r2SCAN+D4 predicts that the V_Al^{×} defect (site 1 of 2) in AlB2N3 in Pm, No. 6 (simulation box of 48 atoms) has a cell spin magnetic moment of 3.001 μB and a maximum site-projected spin moment of 0.598 μB.
r2SCAN meta-GGA predicts that AgRhCaSrN in Pmmm, No. 47 has a density ρ of 5.653 g cm⁻³, a mean distance to the closest neighbouring atom of 2.441 angstrom, a mean bond length at the Ca site for 2-fold coordination of 2.559 angstrom and a mean bond length at the Sr site for 2-fold coordination of 2.666 angstrom.
SCAN+rVV10 gives a nanosheet of PdSeICl in P-1, No. 2 (N = 2 layers) (remark: doubtful: the cells may differ in a second way, such as a distortion that only some of them made, so their differences needn't come from the stated change) an E_vac − E_VBM of 6.0 eV.
r2SCAN meta-GGA predicts that the (001) surface of HfZr2Ti2N5 (hafnium zirconium titanium nitride) in Immm, No. 71 (15.6 Å slab) has a vacuum work function of 3.3 eV.
WC gives a slab model of the (100) surface of La2Ru2Ga2C (lanthanum ruthenium gallium carbide) (ca. 13 Å thick, in the ordered crystal's own setting, outermost Ga sites occupied by In) a vacuum work function of 3.8 eV.
SOGGA gives the (11-20) surface of Co-Pd-Ni compound Co2Pd3Ni2 in R3m, No. 160 (6.5 Å slab) a net spin moment of 0.9 μB/atom.
MACE-MPA-0 (machine-learned potential) gives the Au-Cu-Sn compound Au5CuSn6 in P-31m, No. 162 an E_f of -0.2 eV/atom.
DFT (PBEsol) gives the (100) surface of ThCo2P2 (thorium cobalt phosphide) in P4/nmm, No. 129 (8.0 Å slab) a vacuum work function of 3.9 eV.
PET-MAD-S 1.6 (machine-learned potential) predicts that the (100) surface of BiAgSTe in P4/nmm, No. 129 (7.0 Å slab) has a surface formation energy of 0.3 J m-2.
DFT-LDA gives the (10-10) surface of ZrCoC (zirconium cobalt carbide) in P-62m, No. 189 (20.6 Å slab) a DOS within ~0.2 eV of E_F of 0.779 states/eV per atom, a spin polarisation near the Fermi level of 4.22 % and a maximum site-projected spin moment of 0.461 μB.
HSE06 hybrid DFT gives the (11-20) surface of In2Al2BAs5 in R3m (6.0 Å film) an E_vac − E_VBM of 5.0 eV.
HSEsol gives SmCu2In in Fm-3m (remark: not the ground state; doubtful) a DOS within ~0.2 eV of E_F of 1.696 states/eV per atom and a spin polarisation near the Fermi level of -83.48 %.
PBEsol+DMFT predicts that the Mn-Fe-Pt-Ni compound Mn4FePtNi4 in P4/m, No. 83 has a largest screened d-shell local moment in the paramagnetic phase of 3.601 μB and a largest instantaneous d-shell moment m_inst of 3.746 μB.
TM predicts that the (11-20) surface of PtRbO6I in P312, No. 149 (10.4 Å slab) has an E_vac − E_VBM of 6.0 eV.
r2SCAN meta-GGA gives Au2SnSb in R3m a DOS within ~0.2 eV of E_F of 0.434 states/eV per atom and a mean carrier speed at the Fermi energy of 9.830 10⁵ m/s.
r2SCAN meta-GGA predicts that the (001) surface of Rb2VSe5 (rubidium vanadium selenide) in C2, No. 5 (4.9 Å slab) (remark: not the ground state) has a maximum site-projected spin moment of 1.089 μB.
BLYP predicts that the (110) surface of Mg-Ni-Al compound MgNi2Al in Fm-3m, No. 225 (10.3 Å slab) has a DOS within ~0.2 eV of E_F of 0.542 states/eV per atom.
HSE06+D3 predicts that MgSn4ZnO6 (magnesium tin zinc oxide) in Cm, No. 8 has an electron effective mass m* of 0.53 mₑ.
HSE06 hybrid DFT gives the (010) surface of TiSiO4 in Cmmm, No. 65 (12.6 Å slab) an E_vac − E_VBM of 8.8 eV.
r2SCAN+rVV10 predicts that the Vac_V^{×} defect in perovskite VKF3 (simulation box of 40 atoms) (remark: not the ground state) has a cell spin magnetic moment of 19 μB and a maximum site-projected spin moment of 2.300 μB.
r2SCAN meta-GGA predicts that the (110) surface of Nb-V-Mn compound Nb4VMn5 in P4/mmm, No. 123 (8.5 Å slab) (remark: doubtful) has a vacuum work function of 4.4 eV.
GAM gives the Se_N defect in Zr3TiN (zirconium titanium nitride) in R-3m, No. 166 (1 out of 7) a substitution energy of 3.1 eV.
DFT (PBEsol) predicts that the (100) surface of Ca-La-Zn compound CaLaZn in I4mm, No. 107 (9.0 Å slab) has a DOS within ~0.2 eV of E_F of 1.174 states/eV per atom.
PET-OMat-S (machine-learned potential) gives the Zn_In defect (site 1 of 4) in GaIn4P2Sb3 in P1, No. 1 (1 out of 16) a substitution energy of 0.2 eV.